Computed values

NiCuAl intermetallic (Imma), in the TiCuAl lattice
functional: r2SCAN meta-GGA
DOS near E_F (about ±0.2 eV): 0.506 states/eV per atom

copper tin antimonide (Cu5SnSb) (P4/mmm)
functional: r2SCAN meta-GGA
DOS near E_F (about ±0.2 eV): 0.264 states/eV per atom

CrB-type tantalum monoboride, [001] axis strained by +1.5%, remaining dimensions unchanged
functional: HSE06 hybrid DFT
DOS near E_F (about ±0.2 eV): 0.188 states/eV per atom
average electron speed at the Fermi level: 7.230 10⁵ m/s
energy difference ΔE with respect to the unstrained lattice: 4.457 meV per atom
applied uniaxial stress (σ > 0 for tension): 8.450 GPa

aluminum cobalt germanide (AlCo3Ge2) (P6/mmm)
functional: HSE03
DOS near E_F (about ±0.2 eV): 0.231 states/eV per atom
degree of spin polarisation around E_F: -19.21 %
largest single-site spin moment (m_max): 0.490 Bohr magnetons

WCoCuAl intermetallic (P4mm)
functional: HSE06 hybrid DFT
DOS near E_F (about ±0.2 eV): 0.321 states/eV per atom
average electron speed at the Fermi level: 5.884 10⁵ m/s

L12 TaRh3 (Pm-3m), -2.4% uniaxial strain along [001]
functional: HISS+SOC
DOS near E_F (about ±0.2 eV): 0.292 states/eV per atom
average electron speed at the Fermi level: 7.457 10⁵ m/s
energy difference ΔE with respect to the unstrained lattice: 8.832 meV per atom
applied uniaxial stress (σ > 0 for tension): -8.547 GPa

zirconium silver phosphide (Zr6AgP2) (P-62m)
functional: MS2
DOS near E_F (about ±0.2 eV): 0.856 states/eV per atom

CGe5Si2 (P3m1)
functional: r2SCAN-L
DOS near E_F (about ±0.2 eV): 0.070 states/eV per atom

trigonal barium disilicide, (0001) biaxial strain, ε = +1.5%
functional: WC
DOS near E_F (about ±0.2 eV): 0.354 states/eV per atom
average electron speed at the Fermi level: 5.576 10⁵ m/s

VW3CN3 (P3m1)
functional: DFT (PBEsol)
DOS near E_F (about ±0.2 eV): 0.412 states/eV per atom
Voigt–Reuss–Hill shear modulus: 216.6 GPa
modulus of elasticity (Hill average): 547.0 GPa
C11: 692.2 GPa
C12: 182.8 GPa
C13: 234.2 GPa

W2VS5Te (Cm)
functional: r2SCAN+D3(BJ)
DOS near E_F (about ±0.2 eV): 0.150 states/eV per atom
degree of spin polarisation around E_F: -20.38 %
largest single-site spin moment (m_max): 0.739 Bohr magnetons

ScZr4In (Cmmm)
functional: optPBE-vdW
DOS near E_F (about ±0.2 eV): 1.227 states/eV per atom

BaMgAlSn2 intermetallic (I-4m2)
functional: LDA (VWN)
DOS near E_F (about ±0.2 eV): 0.410 states/eV per atom

sodium (Na) (Im-3m), (111) biaxial strain, ε = -2.25%
functional: HISS
DOS near E_F (about ±0.2 eV): 0.409 states/eV per atom
average electron speed at the Fermi level: 12.10 10⁵ m/s

ScPdAg intermetallic (Cmcm), shear strain of +4.5% between the [010] and [100] directions
functional: r2SCAN+SOC
DOS near E_F (about ±0.2 eV): 0.456 states/eV per atom

vanadium silicide (V5Si) (R-3m), in the Ti5Si lattice
functional: TM
remark: doubtful: a control may not isolate what it is meant to, or may not be quite as described
DOS near E_F (about ±0.2 eV): 1.397 states/eV per atom

CoPt4Ni intermetallic (P4/mmm), under uniaxial strain of +2.25% in the [100] direction
functional: HSE06 hybrid DFT
DOS near E_F (about ±0.2 eV): 0.350 states/eV per atom
degree of spin polarisation around E_F: -14.80 %
largest single-site spin moment (m_max): 2.453 Bohr magnetons
energy difference ΔE with respect to the unstrained lattice: 6.672 meV per atom
applied uniaxial stress (σ > 0 for tension): 6.319 GPa

Rh5Pb3 (Cmmm)
functional: PBEsol+SOC
DOS near E_F (about ±0.2 eV): 0.648 states/eV per atom

Sn2GePb7 (R3m)
functional: r2SCAN meta-GGA
DOS near E_F (about ±0.2 eV): 0.211 states/eV per atom

TiNbMoCo intermetallic (F-43m)
functional: DFT-LDA
DOS near E_F (about ±0.2 eV): 0.677 states/eV per atom
largest single-site spin moment (m_max): 0.000 Bohr magnetons

CuSn2Sb (R3m), on the lattice of AuSn2Sb
functional: DFT (PBEsol)
DOS near E_F (about ±0.2 eV): 0.585 states/eV per atom
average electron speed at the Fermi level: 7.104 10⁵ m/s
free-carrier plasma energy averaged over all directions: 6.593 eV
ab-plane unscreened plasma frequency: 5.873 eV
c-axis Drude plasma frequency: 7.835 eV
product of resistivity and electron mean free path, averaged over directions: 10.32 10⁻¹⁶ Ω m²

Cd2Al (Cmmm), on the lattice of Zn2Al
functional: r2SCAN+rVV10
DOS near E_F (about ±0.2 eV): 0.272 states/eV per atom

CeTeH (P63/mmc)
functional: DFT-LDA
DOS near E_F (about ±0.2 eV): 2.648 states/eV per atom
degree of spin polarisation around E_F: 90.54 %
largest single-site spin moment (m_max): 0.894 Bohr magnetons

calcium lanthanum telluride (CaLa2Te3) (P-3m1), shear strain of +3.6% between the [0001] and [1-100] directions
functional: r2SCAN meta-GGA
DOS near E_F (about ±0.2 eV): 0.449 states/eV per atom
energy difference ΔE with respect to the unstrained lattice: 5.720 meV per atom
shear stress τ: 1.523 GPa